Computed values

electron-attachment-induced SiH₃O loss from gas-phase SiCl₂(OSiH₃) giving SiCl₂⁻ was studied in r²SCAN-D4//ωB97X-D3(BJ) (remark: not checked against measurements), where its thermochemical threshold energy at 0 K equals 2.54 eV. Within r²SCAN+rVV10, the reaction PH2C(CH3)3(g) → PHC(CH3)3* + H* (dissociative adsorption) at neighbouring atoms of two dimers in one row (bare Si and bare Si) on H-terminated Si(001)-(2×1) except at the reaction site (2.36 nm² cell) (remark: not checked against measurements) is found to have an adsorption energy before reaction (negative if bound) of -1.53 eV and a reaction energy (from the separated reactants to the product) of -2.69 eV. An O atom (neighbours In at 2.16 Å (which has 5 O), In at 2.16 Å (5 O), In at 2.17 Å (5 O), In at 2.24 Å (7 O)) in amorphous form of In₂O₃ (defect-free, quenched sample 1, rearranged to a lower form, 1 eV broadening, energy scale calibrated to ZnO's measured peak) was studied in LAK with a full core hole on r²SCAN geometries (remark: not checked against measurements; a learned potential made the glass), where its peak cross-section of the O K-edge absorption (1st of 4 peaks) equals 1.18 Mb, its peak cross-section of the O K-edge absorption (2nd of 4 peaks) equals 0.63 Mb, its peak cross-section of the O K-edge absorption (3rd of 4 peaks) equals 0.69 Mb and its peak cross-section of the O K-edge absorption (4th of 4 peaks) equals 0.37 Mb. Within r²SCAN+rVV10, Al(NMe2)3 adsorbed on Ru(0001), with a quarter layer of O in hcp hollows (2×2) (coverage 0.99 per nm², intact) is found to have a shortest bond from adsorbate H to surface Ru of 1.92 Å, a shortest bond from adsorbate Al to surface O of 1.81 Å, a largest change in C-H bond length on adsorption of 0.090 Å, a largest change in Al-N bond length on adsorption of 0.065 Å and a largest change in C-N bond length on adsorption of -0.047 Å. Within hybrid DFT (HSE06), BiPtTe (space group P213) (r2SCAN structure) (remark: without dispersion, so weakly bound layers or chains may lie too far apart) is found to have a mean Fermi velocity of 6.51 ×10⁵ m/s. Within DFT (r2SCAN), an H atom (neighbours In at 1.77 Å (which has 5 O), In at 2.10 Å (5 O); nearest O at 2.48 and 2.65 Å) at an O vacancy holding one H (charge -1; as H on metal; the missing O was bonded to 4 In; nearest metals In at 2.0 Å, In at 2.1 Å, In at 2.2 Å, In at 2.8 Å and Ga at 3.3 Å) in amorphous In-Ga oxide (In:Ga = 1:2) (remark: such values missed their lab check, which had only other elements; a learned potential made the glass; metals trap two of the electrons, and in HSE06 such forms are almost never as stable as charge +1) is found to have a quadrupole coupling C_Q of ²H of 0.055 MHz and a field-gradient asymmetry η of 0.41. tetrakis(dimethylamino)hafnium (TDMAH) on clean nickel (111) (coverage 1.20 per nm², intact) was studied in rev-vdW-DF2, where its shortest bond from adsorbate Hf to surface Ni equals 2.76 Å. Within r²SCAN+rVV10//rev-vdW-DF2, the dissociation of adsorbed Si₂H₆ into adsorbed SiH₃SiH₂ and H on Mo/Si-terminated tetragonal MoSi₂(110) (remark: the same calculation in rev-vdW-DF2 missed its lab check; an adsorbate has partly split; it probably has a faster way to split) is found to have an activation barrier from the adsorbed reactant of 0.92 eV. Within r²SCAN+rVV10, one Ca atom on free-standing pristine monolayer 1T-HfS2 (remark: not checked against measurements; may not be converged; assumes that the spin changes freely) is found to have a barrier to pass through the sheet from where it lands of 5.37 eV. the aqueous cleavage of the Sn-O bond of Sn(CH3)(OH)2-OSn(OH)2CH3 (a cluster model of a tin-oxo resist) by water (helped by NH3) (3 further explicit waters, etchant at 1 mol/L, hydrolysis) was studied in LC-ωPBE-D3(BJ)/SMD//B3LYP-D4 (remark: this method missed its lab check; no saddle was found, so a constrained structure stands in for it; includes the metal's uptake of water; the metal may hold too few waters; forms with a further bridge, which can be much lower, were left out), where its Gibbs energy of the transition state relative to the separated reactants (Sn-O breaks, 25 °C) equals 4.2 kJ/mol. Within HSE06 ΔSCF on r²SCAN+rVV10 geometries, a Si atom (in SiH2; bonded to 2 H, and to O and Si of the surface) of reacted SiH2 (inserted into a surface Si-O bond) on amorphous SiO2 with 4.1 OH per nm² (coverage 0.69 per nm²) (remark: not checked against measurements; one small patch, and a learned potential made the glass; the surface is metastable, as it has a lower form; other products may be lower) is found to have a core-level Si 2p3/2 binding-energy shift (relative to Si bonded to 2 H in gaseous SiH2) of -1.16 eV. a freestanding (100)-oriented nonpolar Pbcn Hf₀.₅Zr₀.₅O₂ thin film with a thickness of 8 cation layers (indexed on a 4.9 × 5.7 × 5.2 Å cell, Hf and Zr in alternate planes, bare) was studied in r²SCAN+rVV10 (remark: not checked against measurements; the k-mesh can miss a band edge), where its electron affinity (from the bulk band edge, mean of both faces) equals 2.73 eV. Within binary-encounter-Bethe (BEB) theory on Hartree-Fock orbitals with an ωB97M-V threshold, gaseous TiF3(NH3) (name: amminetrifluorotitanium) (remark: not checked against measurements; Hartree-Fock's electronic state may differ from DFT's) is found to have an electron-impact ionization rate coefficient (Maxwellian electrons, kT = 2 eV) of 1e-16 m³/s, an electron-impact ionization rate coefficient (Maxwellian electrons, kT = 3 eV) of 7.3e-16 m³/s, an electron-impact ionization rate coefficient (Maxwellian electrons, kT = 5 eV) of 5.6e-15 m³/s and an electron-impact ionization rate coefficient (Maxwellian electrons, kT = 10 eV) of 3.9e-14 m³/s. the gas-phase dissociation TiCl3(OPh) → TiCl3 + OPh was studied in PBE0-D3(BJ)//ωB97X-D3(BJ) (remark: not checked against measurements), where its bond dissociation energy at 0 K equals 3.17 eV. An O atom (bonded to 3 W of the surface) of adsorbed atomic O on bare W(110) slab (coverage 0.88 per nm²) was studied in PBEsol ΔSCF on r²SCAN+rVV10 geometries (remark: its lab check passed, but had no case like this), where its core-level O 1s binding energy (from the Fermi level, calibrated to one measured line) equals 530.80 eV. Within RPBE on r²SCAN+rVV10 geometries, one Ag atom on free-standing monolayer h-BN with a six-atom hole (one ring) (remark: the same calculation in r2SCAN+rVV10 missed its lab check) is found to have a binding energy (at its deepest site, against the free atom, positive if bound) of 2.50 eV and an energy relative to an adatom on the pristine sheet (at its deepest site) of -2.72 eV.